First-principles data

Stillinger-Weber (force field) gives zinc-blende ZnS (F-43m) (+1.6% biaxial strain in the (110) plane, other dimensions held) a lowest Γ-point phonon frequency excluding acoustic modes (imaginary reported as negative) of 458.8 cm^-1. GGA-PBEsol predicts that InGaP2O8 (C2, No. 5) has a bulk modulus of 14 GPa. PET-OMat-S (machine-learned potential) predicts that CrFe4Co (F-43m) (remark: without LO-TO splitting) has a highest-frequency Γ mode without LO–TO splitting of 415 cm^-1. LDA+U gives VInSbF6 (P3) (+2% biaxial strain in the (0001) plane, other dimensions held) a total magnetic moment per atom of 0.33 μB per atom. SevenNet-0 (machine-learned potential) gives LiTaNb2O8 (Cm) a heat of formation of -2.59 eV/atom. PET-OMAD-S (machine-learned potential) predicts that In4As3Sb (R3m, No. 160) ((0001) in-plane biaxial strain of -0.5%) has a lowest Γ-point phonon frequency excluding acoustic modes (imaginary reported as negative) of 29.87 cm^-1. PBEsol+D3(BJ) predicts that Mg2CdZnSeS3 (Cm, No. 8) (remark: doubtful: it includes the strain energy of another functional's geometry) has an energy relative to the composition-weighted average of Mg2CdZnSe4 and Mg2CdZnS4 in their Cm forms of 2.003 meV atom⁻¹. PBEsol+SOC gives MnCo2Sn (Fm-3m, No. 225) (+3% equibiaxial strain in (001), other strain components zero) a total magnetic moment per atom of 1.26 μB per atom. Experiment gives unstrained MnCo2Sn (Fm-3m) a saturation moment per atom of 1.27 μB. SevenNet-0 (machine-learned potential) gives Pt7Ni2 (P-31m) (+1.6% biaxial strain in the (11-20) plane) an elastic strain energy of 6.099 meV atom⁻¹ and a ⟨σ∥⟩ (tension positive) of 4.037 GPa. GGA-PBEsol gives Fe2Mn2Al (R-3m) a V/N of 11.0 Å³/atom. PET-OMat-S (machine-learned potential) gives Ba2V3O9 (P2_1, No. 4) (uniaxial [001] strain of +1.5%) an elastic strain energy of 1.117 meV atom⁻¹ and a σ_uniaxial (tensile > 0) of 1.468 GPa. r²SCAN gives SnSiS2Se2 (C2, No. 5) (remark: without LO-TO splitting) a highest-frequency Γ mode without LO–TO splitting of 524 cm^-1. GGA-PBEsol gives Lu2AsBi (R-3m, No. 166) ((0001) in-plane biaxial strain of -1.2%) (remark: without LO-TO splitting) a highest-frequency Γ mode without LO–TO splitting of 178 cm^-1. DFT-LDA gives palladium silicide (P-62m, No. 189) an average DOS within approximately ±0.2 eV of the Fermi level of 0.204 states/eV per atom. DFT-LDA gives ZnCd3As8 (P-3m1, No. 164) an average DOS within approximately ±0.4 eV of the Fermi level of 0.382 states/eV per atom and an energy relative to the composition-weighted average of CdAs2 and ZnAs2 in their P-3m1 forms of 10.35 meV atom⁻¹. r²SCAN predicts that ZrTi4C5 (I4/m, No. 87) (lattice fixed to that of TaTi4C5) has a theoretical band-gap energy of 0.00 eV. HISS predicts that NaRhSe2 (R-3m, No. 166) (remark: without LO-TO splitting) has a highest-frequency Γ mode without LO–TO splitting of 262 cm^-1. GGA-PBEsol gives cubic perovskite CaNbO3 a crystal density of 4.760 g/cc, an average nearest-neighbour interatomic distance of 2.156 Å, a cell parameter a of 3.982 Å and an avg. NN distance at the Ca site (12 neighbors) of 2.816 Å. GGA-PBEsol predicts that WMoGe2Si2 (Amm2) has a heat of formation of -0.31 eV/atom. GGA-PBEsol predicts that SnGe12Si3 (P3m1, No. 156) has a polycrystalline shear modulus in the Voigt-Reuss-Hill approximation of 47.97 GPa, a Hill-averaged Young's modulus of 117.0 GPa, a C11 of 140.4 GPa, a C12 of 40.29 GPa, a C13 of 27.37 GPa and a C33 of 154.2 GPa. GAM gives InGa2P3 (I-4m2) (at 8 GPa) a V/N of 20.6 Å³/atom. r²SCAN gives Os6AlSi (P4/mmm) a lowest Γ-point phonon frequency excluding acoustic modes (imaginary reported as negative) of -79.33 cm^-1. r2SCAN+D4 predicts that Ag2CdSiS4 (Pmn21) has a V/N of 21.9 Å³/atom. r2SCAN+D3(BJ) gives Hf3ZrS8 (P-3m1) a cell parameter a of 7.279 Å, a unit-cell parameter c of 5.869 Å, a crystal density of 5.445 g/cc and an average nearest-neighbour interatomic distance of 2.542 Å. r²SCAN predicts that CaPdAgGa (R3m, No. 160) (lattice fixed to that of CaPdCuGa) has an average nearest-neighbour interatomic distance of 2.682 Å and an avg. NN distance at the Ag site (10 neighbors) of 2.873 Å. GGA-PBEsol gives Sc2TiGeO7 (Cm, No. 8) (remark: doubtful) a hole eff. mass (directional harmonic avg.) of 3.860 m_e. GGA-PBEsol gives BaSeO3 (P21/m) a Debye temperature from elastic wave velocities of 287.8 K. GGA-PBEsol gives La2Sc3P4As (Imm2) (remark: without LO-TO splitting) a highest-frequency Γ mode without LO–TO splitting of 316 cm^-1. r²SCAN predicts that Sr2SbAs5 (Cm, No. 8) (remark: doubtful) has a hole eff. mass (directional harmonic avg.) of 0.449 m_e. r²SCAN predicts that Ta4BN (I-4m2, No. 119) has a V/N of 14.1 Å³/atom. DFT-LDA gives Y2S2Se (Immm, No. 71) a bulk modulus of 58 GPa. r²SCAN gives WMoRu5Ir (Amm2, No. 38) a crystal density of 14.43 g/cc, an average nearest-neighbour interatomic distance of 2.677 Å, a cell parameter a of 4.339 Å, a b of 5.474 Å, a unit-cell parameter c of 9.473 Å and an avg. NN distance at the Ir site (12 neighbors) of 2.714 Å.